Simulation summary

formula; symmetry; system; theory; result
rhombohedral NaAgTa₂O₆; R3, rhombohedral; gap: HSE06, wavelength: 1310, thickness: 500; r2SCAN with independent particles and HSE06's gap; independent-particle electronic dielectric constant 4.69
Tl2TeO3; Cm; -; r2SCAN+rVV10; enthalpy of formation -0.99 eV atom⁻¹